CaCd2ZnSe4 (R3m) (at 1 GPa) was studied in DFT-r2SCAN, where its mean atomic volume equals 28.1 Å³/atom.
HfPtZn2 (F-43m) was studied in DFT-PBEsol, where its mean atomic volume equals 15.6 Å³/atom.